First-principles data

Formula & System & Method & Remark & NQCC C_Q for ¹⁷O [MHz] \\
\hline
low-density a-InGaZnO$_4$ (ρ = 5.53 g/cm³) & O atom (bonded to 2 In and 1 Zn; 2.96 Å from the defect) at an O vacancy holding one H (charge -1; as H on metal; the missing O was bonded to 4 In; nearest metals In at 1.9 Å, In at 2.0 Å, In at 2.5 Å, In at 2.7 Å and Ga at 3.6 Å) & HSE06 on r2SCAN geometries & such values missed their lab check; a learned potential made the glass; metals trap two of the electrons, and in HSE06 such forms are almost never as stable as charge +1; includes a lasting rearrangement of the glass & 5.39 \\